First-principles data

When P substituting for Cu (site 2 of 2) in Cu3AsSe4 (space group I-42m) (1 in 12) is calculated with r2SCAN+SOC (remark: doubtful: it includes the strain energy of another functional's geometry), the substitution energy is 1.96 eV.
We ran r2SCAN+SOC on Ge substituting for C (next to 2 Hf, 1 Mo and 3 Zr) in HfZr2MoC4 (space group P-1) (1 in 16) (remark: doubtful: it includes the strain energy of another functional's geometry) and found that its substitution energy is 3.23 eV.
We ran LDA on Cd at the Ga position (CdGa) (site 1 of 2) in ordered Ga0.75Al0.25Sb (space group P-4m2) (1 in 12) (remark: doubtful: it includes the strain energy of another functional's geometry) and found that its substitution energy is 0.77 eV.
We ran PBEsol on Ge substituting for Sb in ScPd6Sb (space group P4/mmm) (1 in 4) and found that its substitution energy is 0.16 eV.
When Ge at the Ga position (GeGa) (site 2 of 6) in a sheet of Ga6Te5Se (1 in 18) is calculated with r²SCAN (remark: doubtful), the substitution energy is 1.48 eV.
We ran r²SCAN on N substituting for C in Nb4AuSiC2 (space group P-6m2) (1 in 8) and found that its substitution energy is -0.73 eV.
We ran PET-OMAD-S (machine-learned potential) on Zn substituting for Si (site 2 of 3) in La2TiIr3Si4 (space group C222) (1 in 12) and found that its substitution energy is 1.15 eV.
We ran r²SCAN on Hg at the Ga position (HgGa) (site 1 of 3) in InGa3Al2N6 (space group P3m1) (1 in 12) and found that its substitution energy is 5.23 eV.
When Al at the Si position (AlSi) (site 1 of 3) in Zr2Co3Si5 (space group C2/c) (1 in 20) is calculated with PBEsol, the substitution energy is 0.73 eV.
We ran rev-vdW-DF2 on Au substituting for Pt (site 1 of 3) in Pt5Al (space group Cmmm) (1 in 30) (remark: doubtful: it includes the strain energy of another functional's geometry) and found that its substitution energy is 0.54 eV.
When Ge at the Sn position (GeSn) (site 1 of 2) in BaSrSn2Se4 (space group P2/m) (1 in 8) is calculated with PET-OMat-S (machine-learned potential), the substitution energy is 0.56 eV.
When In at the Ag position (InAg) in wurtzite-stannite Ag2HgSnSe4 (1 in 8) is calculated with HSE06 (remark: doubtful: it includes the strain energy of another functional's geometry), the substitution energy is 0.45 eV.
We ran r2SCAN+D3(BJ)-ATM on Zn at the Hg position (ZnHg) (site 1 of 2) in LiHg2AlSe4 (space group I-4) (1 in 10) and found that its substitution energy is -1.15 eV.
We ran PBEsol on Ga substituting for In in Ti2In (space group Cmcm) (1 in 12) and found that its substitution energy is -0.48 eV.
When Y at the La position (YLa) in CaLaFe2O6 (space group Pmn2_1) (1 in 4) is calculated with r²SCAN, the substitution energy is 0.12 eV.
We ran WC on Ta substituting for Sc in Sc2TiNbGe2 (space group P-4m2) (1 in 8) (remark: doubtful: it includes the strain energy of another functional's geometry) and found that its substitution energy is 1.10 eV.
When Zr at the Ta position (ZrTa) in TaW4Mo (space group P2_1/m) (1 in 4) is calculated with rev-vdW-DF2 (remark: doubtful: it includes the strain energy of another functional's geometry), the substitution energy is 0.50 eV.
We ran r²SCAN on Mn substituting for Pd (12-fold site) in Pd5AgSe (space group P4/mmm) (1 in 20) and found that its substitution energy is -0.54 eV.
We ran r²SCAN on Pt substituting for Ru in RuO2 (space group Pa-3) (1 in 8) and found that its substitution energy is 1.56 eV.
When Pb at the Zr position (PbZr) in Hf3Zr3NbN8 (space group R-3m) (1 in 6) is calculated with r²SCAN, the substitution energy is 6.71 eV.
When Si at the As position (SiAs) (12-fold site) in Ca2Mg5As3N2 (space group I4/mmm) (1 in 12) is calculated with r²SCAN, the substitution energy is 2.27 eV.
When Ni at the Mg position (NiMg) in periclase (magnesium oxide) (1 in 27) is calculated with HSE06 (remark: doubtful: it includes the strain energy of another functional's geometry), the substitution energy is 2.56 eV.
When P substituting for As in VMn2As (space group Fm-3m) (1 in 8) is calculated with r2SCAN+SOC, the substitution energy is -0.99 eV.
We ran r2SCAN+rVV10 on Se substituting for Cl (site 2 of 2) in NiCl2 (space group P63mc) (1 in 16) and found that its substitution energy is 2.25 eV.
We ran TM on Pd at the Ir position (PdIr) in ScIrO4 (space group P2_1/c) (1 in 8) (remark: doubtful: it includes the strain energy of another functional's geometry) and found that its substitution energy is 1.09 eV.
We ran r2SCAN+D3(BJ)-ATM+SOC on In substituting for Zn (site 1 of 2) in β-ZnP2 (space group P21/c) (1 in 8) and found that its substitution energy is 1.30 eV.
We ran r²SCAN on Al substituting for Hg (site 2 of 2) in Hg2SnSiAs4 (space group I-4) (1 in 8) and found that its substitution energy is -0.29 eV.
When Mg at the In position (MgIn) in CuIn2Bi2 (space group C2/c) (1 in 12) is calculated with LDA (remark: doubtful: it includes the strain energy of another functional's geometry), the substitution energy is -0.31 eV.
We ran PBEsol on Bi at the Sn position (BiSn) (site 1 of 2) in a sheet of Sn3Se4 (1 in 12) and found that its substitution energy is 0.15 eV.
When Bi at the S position (BiS) (site 3 of 4) in HfZr2TaS8 (space group C2/m) (1 in 16) is calculated with rev-vdW-DF2 (remark: doubtful: it includes the strain energy of another functional's geometry), the substitution energy is 3.18 eV.
When Sb substituting for Mo in ZnMoO4 (space group P2/c) (1 in 4) is calculated with HSE06 (remark: doubtful: it includes the strain energy of another functional's geometry), the substitution energy is 4.85 eV.
When Ir substituting for Ni in FePt2Ni (space group P4/mmm) (1 in 8) is calculated with SOGGA (remark: doubtful: it includes the strain energy of another functional's geometry), the substitution energy is 0.56 eV.